{"compound": "Sr2La2MgTi3O12", "space_group": "P21/c, #14", "method": "HSE06", "calculated band gap [eV]": 3.29}
{"compound": "Sr2MnCrCmO7", "space_group": "I4mm, #107", "method": "HSE06", "calculated band gap [eV]": 0.00}
{"compound": "YFeAl11", "space_group": "C2/m", "method": "r2SCAN", "calculated band gap [eV]": 0.00}
{"compound": "Tl2BaZnF6", "space_group": "R-3, #148", "method": "HSE06", "calculated band gap [eV]": 5.31}
{"compound": "Tl3Sc2VS6", "space_group": "C2/m, #12", "method": "HSE06", "calculated band gap [eV]": 1.03}
{"compound": "TiRuIr6", "space_group": "P4/mmm, #123", "method": "HSE06", "calculated band gap [eV]": 0.00}
{"compound": "Cu4AuSn", "space_group": "F-43m, #216", "method": "r2SCAN", "calculated band gap [eV]": 0.00}
{"compound": "Sr3InGe3", "space_group": "C2/m, #12", "method": "r2SCAN", "calculated band gap [eV]": 0.00}